Simulation summary

Calculations on the aqueous-phase Si–N bond cleavage of Si(SiH3)2(NH2)–NHSiH3 (Si-rich nitride cluster) by HF2⁻ ion (explicit solvation by 3 further H2O, 1 mol dm⁻³ etchant, associative mechanism as an alternative to the lowest route found) with r²SCAN-D4/SMD//B3LYP-D4 (remark: this method missed its lab check; ωB97M-V's Si-N barriers are far below those from measured etch rates) yield an activation free energy at 25 °C (largest rise from the reactants or any earlier minimum) of 54.5 kJ mol⁻¹.
Calculations on the splitting of surface-bound Si3H8 into surface-bound SiH3SiHSiH3 and H on the Co/Si-terminated (100) face of CoSi already carrying 3.4 CO adsorbates per square nanometer (surface cell area 1.17 nm²) with optB88-vdW//rev-vdW-DF2 (remark: not checked against measurements; it may split as it lands; an adsorbate has partly split) yield a ΔE_rxn (species adsorbed separately) of -0.86 eV.
With DFT-r2SCAN, we obtain for niobium trialuminide [I4/mmm] (D0₂₂-type, tensile strain along [100] with all other stress components relaxed) a length of the most stretched Nb–Al bond at 0% tensile strain of 2.875 Å, a length of the most stretched Nb–Al bond at 1% tensile strain of 2.887 Å, a length of the most stretched Nb–Al bond at 2.5% tensile strain of 2.906 Å, a length of the most stretched Nb–Al bond at 5% tensile strain of 2.940 Å, a length of the most stretched Nb–Al bond at 7.5% tensile strain of 2.976 Å and a length of the most stretched Nb–Al bond at 10% tensile strain of 3.013 Å.
With r²SCAN+rVV10, we obtain for the reaction Hf* + 4 F* + 3 Al(CH3)3(g) → Hf vacancy + HfF(CH3)3(g) + 3 AlF(CH3)2(g) at a top Hf atom (originally bonded to 6 F) on HfF4(-111) surface (1.78 nm² surface cell) (remark: this method missed its lab check on which materials etch) an energy of the overall reaction per atom removed of 3.69 eV.
With optB88-vdW//rev-vdW-DF2, we obtain for the Ru(CO)4 adsorbate on the Al termination of RuAl(100) with an existing CH3 adlayer (5.6 CH3 nm⁻²) (surface cell area 1.07 nm²) (remark: the same calculation in rev-vdW-DF2 missed its lab check on clean surfaces; the layer rearranges into a higher form than its reference, and a lower one may exist) a chemisorption or physisorption energy (negative if bound) of -1.72 eV.
With r²SCAN-D4/SMD//B3LYP-D4, we obtain for the reaction CH3C(O)OOH + SiH2(CH3)2 → CH3COOH + SiH(OH)(CH3)2 in aqueous solution (in pure water, 1 M undissociated molecules, continuum solvation only) (remark: checked against only a few measurements) a Gibbs free energy change for the reaction at 25 °C of -420.7 kJ mol⁻¹.
Calculations on one impact of a neutral 5 eV H atom on rearranged form of amorphous Si3N4 with NH2 and NH (incident along the normal, aimed at a point 0.1 Å from the highest Si atom, on a line that passes 0.60 Å from H 0.7 Å above the top and 0.66 Å from N at the top, slab at 0 K) with PBEsol on r²SCAN geometries (remark: not checked against measurements; a longer run might end differently; one trajectory, not a mean; a learned potential made the glass; too near zero to tell its sign) yield a net energy change after the H impact: relaxed slab with the H plus whatever left it at rest, minus pristine slab plus free H of 0.01 eV.
With B2GP-PLYP-D3(BJ)//ωB97X-D3(BJ), we obtain for the gas-phase ion-pair formation e⁻ + HfCl3(hmds) → HfCl3⁻ + hmds⁺ (rearranged) + e⁻ (hmds: bis(trimethylsilyl)amido) (remark: not checked against measurements) a thermochemical reaction threshold ΔE(0 K) of 9.50 eV.